Crystal	Symmetry	System	Method	Remark	Result
K3MoO5	I4/mcm, No. 140	-	r2SCAN+U	the magnetic order is undecided	largest local moment 0.92 Bohr magnetons; saturation magnetization 0.07 T
YO(NO3)	C2/m, No. 12	(001) face	r2SCAN+rVV10	the crystal distorts in a learned potential	ionization potential (semilocal DFT) 8.70 eV; semilocal electron affinity χ = E_vac − EC 4.89 eV